First-principles data

- Cd3BeSe2Te2 (space group C2): HISS computed bandgap energy 2.33 eV
- Pd7Ti (space group Fm-3m): DFT-HSE06 formation enthalpy -0.41 eV atom⁻¹
- Ag2Ba4AsP (space group P2/m): DFT-r2SCAN (remark: doubtful) electron effective mass 0.34 mₑ
- AlCu2Rh (space group P4/mmm): DFT (LDA) formation enthalpy -0.45 eV atom⁻¹
- AlInGa4P4Sb2 (space group C2): DFT-PBEsol electron effective mass 0.08 mₑ
- Ca3MgO4 (space group P-43m): DFT-HSE06 (remark: without LO-TO splitting) maximum zone-center phonon frequency (no LO-TO splitting) 479 cm⁻¹
- Al6TaTi (space group P4/mmm): MS-PBEl average volume per atom 15.9 Å3/atom
- CoLaGe3 (space group I4mm): rev-vdW-DF2 electronic density of states near the Fermi level (within about 0.2 eV) 0.377 states/eV per atom